DFT results

We ran r²SCAN on Sc2CoNiGa in Imm2 and found that its ΔHf is -0.5 eV/atom. We ran r2SCAN+rVV10 on NpBrCl2 in Cc and found that its ΔHf is -2.2 eV/atom. When Y4BiAsTe2 in P2/m is calculated with r2SCAN+rVV10, the ΔHf is -1.6 eV/atom. We ran r²SCAN on Ba2CuGa4Ge3 in P-4m2 and found that its ΔHf is -0.4 eV/atom.